Within ωB97M-V//ωB97X-D3(BJ), gaseous NiMe2(tmeda) (name: dimethyl(tetramethylethylenediamine)nickel) is found to have a Ni(3d) character of the attached electron's orbital after anion fragmentation of 65 %, a Ni(4s) character of the attached electron's orbital after anion fragmentation of 28 % and an RMS orbital radius r_rms of the additional electron in the fragmented negative ion of 1.4 Å.